Computed values

* HfSc4N5 in No. 166: r2SCAN meta-GGA net spin moment 0.00 μB per atom
* SOF2 in No. 14: r2SCAN+rVV10 net spin moment 0.00 μB per atom
* PtRh3H in No. 221: r2SCAN meta-GGA (remark: the magnetic order is undecided) net spin moment 0.00 μB per atom
* Cu8Hg3TaSi4Te8Se8 in C2: r2SCAN+rVV10 (remark: the magnetic order is undecided) net spin moment 0.00 μB per atom
* Zr8In in Cmcm: r2SCAN+rVV10 net spin moment 0.00 μB per atom
* ErNiIn in P-62m: r2SCAN meta-GGA (remark: 4f moments left out) net spin moment 0.00 μB per atom
* CaNaAsO4 in No. 63: r2SCAN meta-GGA net spin moment 0.00 μB per atom
* Ir2LuSi in No. 141: r2SCAN meta-GGA net spin moment 0.00 μB per atom